Computed values

| compound | symmetry | theory | formation energy per atom [eV per atom] |
|---|---|---|---|
| vanthoffite (Na₆Mg(SO₄)₄) | - | DFT-r2SCAN | -2.0 |
| Rh3Ge | I4/mcm | DFT-r2SCAN | -0.3 |
| Hf2MoPd | P4/mmm | DFT-r2SCAN | -0.5 |
| ordered Hf₀.₂₅Zr₀.₇₅Zn₂ | P3m1 | DFT-r2SCAN | -0.3 |
| K₂Co₂Cl₇ | P2₁ | r2SCAN+U+rVV10 | -1.3 |
| La₃CoGa | C2/m | DFT-r2SCAN | -0.2 |
| Lu₃Ni₆Si₂ | Im3̄m | DFT-r2SCAN | -0.7 |
| La2GaBi | Cmcm | r2SCAN+rVV10 | -0.9 |
| Ti₃NbIn₂ | P4/mmm | DFT-r2SCAN | -0.2 |
| Cs₃AgSi₄ | Pmmn | DFT-r2SCAN | -0.1 |
| TiAu₂Zn | Fm3̄m | DFT-r2SCAN | -0.4 |
| Cu₂AuGa | P4/mmm | DFT-r2SCAN | -0.1 |
| Sr₃Ga₄Ge₄ | C2/m | DFT-r2SCAN | -0.5 |
| Sc5Pd3 | P63/mcm | DFT-r2SCAN | -0.7 |
| CoSb₂O₃At₂ | P1̄ | r2SCAN+rVV10 | -1.0 |
| NaBaIrH6 | F-43m | DFT-r2SCAN | -0.6 |